DFT results

Ca2Mg5Si4 [Immm]
functional: r2SCAN
magnetic moment: 0.0 μB/atom

PtPdLi2 [Pnnm]
functional: r2SCAN+rVV10
magnetic moment: 0.0 μB/atom

GaSr [Pm-3m]
functional: LDA
magnetic moment: 0.0 μB/atom

MgSr6H12Br2 [P-3]
functional: r2SCAN
magnetic moment: 0.0 μB/atom

Ir3LaB2 [P6/mmm]
functional: r2SCAN+rVV10
magnetic moment: 0.0 μB/atom

BaNdO4B [Pmc2_1]
functional: r2SCAN
remark: 4f moments left out
magnetic moment: 0.0 μB/atom

Pd2SrSi2 [I4/mmm]
functional: PBE
magnetic moment: 0.0 μB/atom

Hf2N2IBr [Pmm2]
functional: HSE06+D3
magnetic moment: 0.0 μB/atom

YTe2S [Cmcm]
functional: r2SCAN+rVV10
magnetic moment: 0.0 μB/atom

ScKrF3 [Pm-3m]
functional: rev-vdW-DF2
magnetic moment: 0.0 μB/atom

Bi2PoSe2 [R-3m]
functional: r2SCAN+rVV10
magnetic moment: 0.0 μB/atom

KScCr2O8 [P-3]
functional: r2SCAN
magnetic moment: 0.0 μB/atom

CrAlLi6O4F4 [P2/c]
functional: r2SCAN+U
magnetic moment: 0.0 μB/atom

Ga3Y2 [Cmcm]
functional: r2SCAN
magnetic moment: 0.1 μB/atom

Cs2PoS2 [Immm]
functional: r2SCAN
magnetic moment: 0.0 μB/atom

AgMgCl3 [R-3]
functional: vdW-DF3-opt2
magnetic moment: 0.0 μB/atom